ordered In0.5Ga0.5O [R3m] | MACE-MPA-0+D3(BJ) (machine-learned potential) | enthalpy of formation: -1.32 eV/atom